Calculations on NH4Tl3Ge4Cl12 (P1, No. 1) with r2SCAN+rVV10 yield a shear modulus of 4 GPa and a tensile modulus of 10 GPa. Calculations on a (2 1 -1) slab of TaMoB2 (P2_1/m, No. 11) with r²SCAN yield a r2SCAN E_ads(N2, molecular) of -0.81 eV. Calculations on KSn2Ge3 (Cmcm, No. 63) with r²SCAN yield a compression modulus of 36 GPa. Experimentally, WO3 (P21/c) has a formation enthalpy of -201.45 kcal/mol, or -2.1839 eV/atom (298 K, yellow form). With r2SCAN+U, we obtain for tungstic oxide (R3c, No. 161) a heat of formation of -2.19 eV per atom.